DFT results

Formula; Symmetry; Theory; Compression modulus [GPa]
CeNiSi; I41md; GGA-PBEsol; 116